Calculated properties

Within DFT (r2SCAN), an N guest atom in an interstitial hole of the asymmetric 70° (10 -6 -4 1)/(8 -6 -2 -9) grain boundary of A3 (hcp) Ru (site ranked 16 of 130 from the most stable by a learned potential, 0.99 solute atoms per nm²) (remark: not checked against measurements) is found to have a segregation energy, E_seg = E(segregated) − E(most stable site in bulk Ru) of -1.55 eV.